Computed values

With r²SCAN+rVV10, we obtain for the etch step (*Si)Si(OH)3 + HCl(g) → *SiH + SiCl(OH)3(g) (HCl breaking the last Si-Si back bond) on Si(111) with a single hydrogen atom chemisorbed on each first-layer silicon atom (1.15 nm² cell) (remark: its k-points omit Γ, so the gap may be too wide) a slab HOMO energy vs. vacuum before the reaction step of -5.01 eV, a lowest unoccupied level of the slab relative to the vacuum level before reaction of -3.58 eV and an E_HOMO − E_vac of the slab (after the step, any gaseous product desorbed) of -5.05 eV. With r²SCAN+rVV10, we obtain for a full inhibitor layer of pyridine (bound by pyridine → pyridine*) on amorphous SiO₂ surface with an OH density of 4.1 nm⁻² (1.45 nm² cell, 2.1 molecules per nm²) (remark: one more molecule would fit; one patch of a glass that a learned potential made; the slab has a lower form; this layer may not form) an E_HOMO − E_vac of the slab of -6.41 eV and a slab CBM vs. vacuum of -1.79 eV.